{"compound": "orthorhombic Mg3WN4", "space_group": "Pmn2_1", "system": "interstitial Mg (Mg_i), optimal growth conditions for forming the defect", "method": "r2SCAN with HSE06 band edges", "energy of formation for net charge +2 with the electron chemical potential at the VBM [eV]": -2.24, "energy of formation for net charge +1 with the electron chemical potential at the VBM [eV]": 1.31}
{"compound": "tetragonal ZnAl2GeN4", "space_group": "I-42m", "system": "C dopant on a N site (CN), Δμ from equilibrium with the host's decomposition products", "method": "r2SCAN with HSE06 band edges", "energy of formation for net charge +3 with the electron chemical potential at the VBM [eV]": 2.73, "energy of formation for net charge +2 with the electron chemical potential at the VBM [eV]": 2.65, "energy of formation for net charge +1 with the electron chemical potential at the VBM [eV]": 2.71, "energy of formation for net charge 0 with the electron chemical potential at the VBM [eV]": 3.34, "energy of formation for net charge -1 with the electron chemical potential at the VBM [eV]": 5.24}
{"compound": "Zn2MoO4(TeO3)", "space_group": "P21", "system": "Te on Zn's site, site 2a at 0.02 0 0.26, in the growth that favours it most", "method": "r2SCAN with HSE06 band edges", "remark": "further charges may be stable", "energy of formation for net charge +4 with the electron chemical potential at the VBM [eV]": -5.65, "energy of formation for net charge +3 with the electron chemical potential at the VBM [eV]": -4.50, "energy of formation for net charge +2 with the electron chemical potential at the VBM [eV]": -3.90, "energy of formation for net charge +1 with the electron chemical potential at the VBM [eV]": -0.68, "energy of formation for net charge 0 with the electron chemical potential at the VBM [eV]": 1.89, "energy of formation for net charge -1 with the electron chemical potential at the VBM [eV]": 5.66}
{"compound": "cubic In4As3P", "space_group": "P-43m", "system": "Ce dopant on an In site (CeIn), optimal growth conditions for forming the defect", "method": "r2SCAN+rVV10 with HSE06 band edges", "energy of formation for net charge +1 with the electron chemical potential at the VBM [eV]": 2.20, "energy of formation for net charge 0 with the electron chemical potential at the VBM [eV]": 2.11}